DFT results

Rb2K2BeAs2 (R-3m) | GGA-PBEsol | orientationally averaged effective hole mass (harmonic average) 1.645 m₀ | G_H 6.39 GPa | VRH-averaged elastic modulus E 16.95 GPa | elastic modulus C11 28.50 GPa | elastic modulus C12 10.25 GPa | elastic modulus C13 7.63 GPa
3R-WS2 (R3m), +2.4% axial strain in the [11-20] direction | LDA (VWN) | computed band gap E_g 0.92 eV [observed: unstrained WS2 (3R, R3m): optical gap = 2.07 eV]
Ba2AgAuO4 (C2/m) | MACE-MPA-0 (machine-learned potential) | E_f -1.51 eV/atom
MgSc2Ga (Fm-3m) | MS-PBEl | near-Fermi-level density of states (DOS, window half-width ≈ 0.2 eV) 0.686 states/eV per atom | mean carrier speed at the Fermi energy 2.957 10⁵ m/s
HfV3S3Se5 (Pm) | r2SCAN+D3(BJ) | near-Fermi-level density of states (DOS, window half-width ≈ 0.4 eV) 0.445 states/eV per atom | spin polarization around the Fermi energy 74.94 % | largest local spin magnetic moment μ_spin 1.351 μB
Mg6In2C (P4/mmm) | r²SCAN | basal-plane resistivity due to electron-phonon scattering at room temperature 10.12 micro-ohm cm | ρ_ph(300 K) along c 24.84 micro-ohm cm | electron-phonon mass enhancement parameter λ 0.313 | electronic mean free path at room temperature 13.80 nm
cubic diamond (C), +1.2% axial strain in the [111] direction | LCBOP (force field) | strain energy 2.966 meV/atom | uniaxial stress σ (positive in tension) 13.92 GPa
Pb2HgSn3Se6 (C2/m) | BLYP | m_e* 0.23 m₀
TiAgAu (I4mm) | LDA+SOC | near-Fermi-level density of states (DOS, window half-width ≈ 0.2 eV) 0.825 states/eV per atom | largest local spin magnetic moment μ_spin 0.151 μB | maximum absolute site-resolved orbital moment m_orb 0.017 μB
SrRuO4F (C2/m) | GGA-PBEsol | total magnetic moment per atom 0.14 μB/atom
BaSeO3 (P21/m) | PBEsol+D3(BJ) | atomic volume 16.4 Å³/atom
PbGeTe4 (I422), (001) plane strained biaxially by +1% | r2SCAN+SOC | atomic volume 31.7 Å³/atom